DFT results

wurtzite GaN, Ptᵢ defect, charge 0
functional: r²SCAN
remark: such values missed their lab check
initial-state N 1s BE shift vs. pristine bulk (one atom, 2.0 Å from defect center): -0.44 eV
initial-state N 1s BE shift vs. pristine bulk (one atom, 2.1 Å from defect center): -0.42 eV
initial-state N 1s BE shift vs. pristine bulk (one atom, 2.5 Å from defect center): -0.02 eV
initial-state N 1s BE shift vs. pristine bulk (one atom, 2.9 Å from defect center): -0.03 eV
initial-state N 1s BE shift vs. pristine bulk (one atom, 3.2 Å from defect center): 0.32 eV
average initial-state N 1s core-level shift (CLS, binding-energy scale) from pristine bulk for 2 atoms in the shell 3.4 Å from the defect center, lower in value of the shell's 2 environments: -0.14 eV

2H-AlN, Ge(N) defect, charge -1
functional: r²SCAN
remark: such values missed their lab check
average initial-state N 1s core-level shift (CLS, binding-energy scale) from pristine bulk for 4 atoms in the shell 3.2 Å from the defect center, lower in value of the shell's 2 environments: -0.64 eV
N 1s BE(defective) − BE(pristine), initial state only, 6-atom mean for the higher-valued of 2 kinds of site at 3.2 Å from the defect centre: -0.59 eV

β-Si₃N₄, (C(Si) + O(N)) complex, charge -1, on the N site with 3 Si at 1.73 to 1.74 Å
functional: r²SCAN
remark: such values missed their lab check
N 1s BE shift vs. the defect-free crystal in the initial-state approximation (single atom 1.9 Å from the defect centre, 3rd highest in value of 3 environments at this distance): -0.68 eV
initial-state ΔEB(N 1s) w.r.t. perfect crystal (one atom at r = 1.9 Å from defect center, 2nd highest value of 3 site types at this r): -0.17 eV
nitrogen 1s initial-state core-level shift (CLS) in binding energy with respect to the pristine crystal, for the one atom with the highest value among 3 inequivalent types 1.9 Å from the center of the defect: 0.01 eV
initial-state N 1s BE shift vs. pristine bulk (one atom, 3.1 Å from defect center): -0.33 eV
initial-state N 1s BE shift vs. pristine bulk (one atom, 3.5 Å from defect center): -0.35 eV
initial-state N 1s BE shift vs. pristine bulk (one atom, 3.9 Å from defect center): -0.39 eV